Simulation summary

| Compound | Symmetry | System | Theory | Static relative permittivity | measured |
|---|---|---|---|---|---|
| hexagonal La2O3 | P-3m1 | -2% uniaxial strain along [0001] | DFT-PBE | 30.5 | unstrained La2O3 (P-3m1): static permittivity = 30 (approximate value) |